C8H18N2O4 (C2/m); evGW0@r2SCAN; computed band gap E$_g$: 8.5 eV
C$_6$H$_6$S$_6$ (P2$_1$/c, monoclinic); HSE06+D3; computed band gap E$_g$: 3.5 eV